DFT results

O3-type NaCrS2 (R-3m); DFT (PBEsol); lowest Γ-point phonon frequency excluding acoustic modes (imaginary reported as negative): 142.3 cm⁻¹